{"compound": "ordered GaSe0.5S0.5", "space_group": "R3m, rhombohedral", "system": "2D sheet, 1 layer", "method": "r2SCAN+D3(BJ)", "remark": "doubtful", "ionisation energy [eV]": 6.16}
{"compound": "Al1 As1 In1 P1(100) slab", "space_group": "Pmn2_1, orthorhombic", "system": "10.2 Å film", "method": "DFT-r2SCAN", "ionisation energy [eV]": 5.59}
{"compound": "Mg2VBr6", "space_group": "C2/m", "system": "sheet, 1 layer", "method": "DFT (LDA)", "ionisation energy [eV]": 4.63}
{"compound": "beta-NaBH4(110) slab", "space_group": "P4_2/nmc, tetragonal", "system": "9.0 Å film", "method": "WC", "ionisation energy [eV]": 7.02}
{"compound": "rutile VO2", "space_group": "P42/mnm", "system": "(101) surface, 9.5 Å film", "method": "DFT-HSE06", "ionisation energy [eV]": 5.83}
{"compound": "Fe1 Pt1 Sb2 Ti2(110) slab", "space_group": "I-42d, tetragonal", "system": "8.5 Å film", "method": "DFT-HSE06", "ionisation energy [eV]": 4.66}
{"compound": "α-Zr2N2S(11-20) slab", "system": "7.2 Å film", "method": "HSE03", "ionisation energy [eV]": 4.65}
{"compound": "As1 Hg2 K2 Sb1(11-20) slab", "space_group": "P3m1, trigonal", "system": "7.0 Å film", "method": "DFT-PBEsol", "ionisation energy [eV]": 3.92}
{"compound": "Ga1 O2 Tl1(010) slab", "space_group": "Ima2, orthorhombic", "system": "4.0 Å film", "method": "DFT-HSE06", "ionisation energy [eV]": 5.97}
{"compound": "β-TeO3(10-10) slab", "system": "5.7 Å film", "method": "DFT-r2SCAN", "ionisation energy [eV]": 8.91}
{"compound": "CsNaZnS2", "system": "(001) film, about 8 Å thick (on the ordered crystal's own axes)", "method": "HSEsol", "ionisation energy [eV]": 5.02}
{"compound": "Br5 In1 Tl4(100) slab", "space_group": "I4/m, tetragonal", "system": "20.7 Å film", "method": "vdW-DF3-opt1", "ionisation energy [eV]": 5.42}